First-principles data

Calculations on ScAgZn2 (space group Fm-3m) with r2SCAN yield a phonon-limited resistivity at 300 K of 22.2 μΩ cm.

Calculations on rhombohedral LaScAsTe (space group R3m) with r2SCAN yield a phonon-limited resistivity at 300 K of 67.1 μΩ cm.

Calculations on rhombohedral Ti$_2$ZrMo$_2$ (space group R$\bar{3}$m) with PBEsol yield a phonon-limited resistivity at 300 K of 54.8 μΩ cm.

With r2SCAN, we obtain for Pt3Cd2 (space group P-3m1) a phonon-limited resistivity at 300 K of 8.5 μΩ cm.

With PBEsol, we obtain for hexagonal Hf$_4$AuSnN$_2$ (space group P$\bar{6}$m2) a phonon-limited resistivity at 300 K of 35.9 μΩ cm.

Calculations on rhombohedral Ni$_3$Zn$_3$Ga (space group R$\bar{3}$m) with PBEsol yield a phonon-limited resistivity at 300 K of 14.9 μΩ cm.

Calculations on monoclinic BaNi$_2$Si$_2$ (space group C2/m) with PBEsol yield a phonon-limited resistivity at 300 K of 24.6 μΩ cm.

With PBEsol, we obtain for tetragonal Ti$_2$MoGa (space group P4/mmm) a phonon-limited resistivity at 300 K of 24.4 μΩ cm.